Computed values

NiAs-type FeN (space group P63/mmc) by r2SCAN -> magnetization M 0.00 μB/atom